At the r2SCAN meta-GGA level, a Ga atom (bonded to 4 O; 2.58 Å from the defect) at interstitial H (charge -1; as a hydroxyl; nearest metals Zn at 2.5 Å, Zn at 2.5 Å, Ga at 2.6 Å, Ga at 2.6 Å and Ga at 2.9 Å) in amorphous 1:2:1 indium-gallium-zinc oxide (remark: not checked against measurements; a learned potential made the glass; metals trap two of the electrons, and in HSE06 such forms are almost never as stable as charge +1; includes a lasting rearrangement of the glass; without the cell's charged background, about 0.2 eV higher per unit of positive charge; with the core hole its sign may differ) shows a Ga 1s binding energy shift in the initial-state approximation, relative to the Ga mean in the pristine film of 0.29 eV and a Ga 1s binding energy shift in the initial-state approximation, relative to the same atom without the defect of 0.29 eV.